Li7SbSe2 (I4/mmm) | DFT-r2SCAN | total magnetic moment per atom 0.00 μB per atom
Cr2RuSb6 (Pbca) | r2SCAN+rVV10 | total magnetic moment per atom 0.69 μB per atom
YAl(BO3)2 (R-3) | r2SCAN+U | total magnetic moment per atom 0.00 μB per atom
La3Au5Si2 (P4/mmm) | DFT-r2SCAN (remark: the magnetic order is undecided) | total magnetic moment per atom 0.11 μB per atom
Mn4CuGa (P4/mmm) | DFT-r2SCAN | total magnetic moment per atom 0.00 μB per atom
MgZr2CN2 (R3m) | DFT-r2SCAN | total magnetic moment per atom 0.00 μB per atom
Sr3LaScN4 (P1) | DFT-r2SCAN | total magnetic moment per atom 0.00 μB per atom
Ga2SiTe5 (C2) | r2SCAN+rVV10 | total magnetic moment per atom 0.00 μB per atom
BaNi2SiO6 (R-3m) | r2SCAN+U (remark: the magnetic order is undecided) | total magnetic moment per atom 0.04 μB per atom
Li3In2Se4F (P2_1) | DFT-r2SCAN | total magnetic moment per atom 0.00 μB per atom
FeCo2Pd2Pt (Cmmm) | DFT-r2SCAN | total magnetic moment per atom 1.39 μB per atom
Ag2CuPO4 (P2_1/c) | r2SCAN+rVV10 (remark: the magnetic order is undecided) | total magnetic moment per atom 0.11 μB per atom
Ba2CuTaO6 (Fm-3m) | r2SCAN+U | total magnetic moment per atom 0.00 μB per atom
β-BiFeO3 | r2SCAN+U | total magnetic moment per atom 0.00 μB per atom [observed: BiFeO3 (perovskite): saturation moment per atom = 0.01 μB (in a saturating field, 5 K, weak ferromagnetism of canted antiferromagnet, epitaxial film, SQUID magnetometry)]
Bi6RuO12 (P-1) | DFT-r2SCAN | total magnetic moment per atom 0.00 μB per atom
MnFeRu2 (Pmm2) | DFT-r2SCAN | total magnetic moment per atom 0.00 μB per atom